DFT results

1. monoclinic InO₁₄Pb₃Ru₄ (C2, monoclinic): r²SCAN cell volume per atom 12.4 Å³/atom
2. trigonal CaCdF₆Pb (P-3m1, trigonal): G0W0 with spin-orbit coupling calculated energy band gap 5.90 eV